Calculated properties

According to GGA-PBEsol, Cd<sub>5</sub>S<sub>2</sub>SnTe<sub>4</sub> (Cm, No. 8) has an E<sub>f</sub> of -0.34 eV/atom.
According to HSE06 hybrid DFT, Cs2KPdCl5F (Cm) has an E<sub>f</sub> of -1.60 eV/atom.
According to PBEsol+D3(BJ), Al<sub>3</sub>B<sub>4</sub>N<sub>7</sub> (R3m, No. 160) (remark: doubtful: it includes the strain energy of another functional's geometry) has an E<sub>f</sub> of -1.32 eV/atom.
At the GGA-PBEsol level, InGa3AlN5 (R3m) shows an E<sub>f</sub> of -0.58 eV/atom.
At the HSE06 hybrid DFT level, MgO<sub>3</sub>Zn<sub>2</sub> (P-3m1, No. 164) shows an E<sub>f</sub> of -1.90 eV/atom.
According to r²SCAN+rVV10, B<sub>2</sub>F<sub>2</sub>O<sub>2</sub>PbS (Cm, No. 8) has an E<sub>f</sub> of -2.19 eV/atom.
According to GGA-PBEsol, NaO<sub>2</sub>Sb (C2/c, No. 15) (remark: doubtful: it relaxed to a cell whose proportions differ from the given one's by over 8%) has an E<sub>f</sub> of -1.52 eV/atom.
According to GGA-PBEsol, CuCd2MgO4 (R3m, no. 160) has an E<sub>f</sub> of -1.20 eV/atom.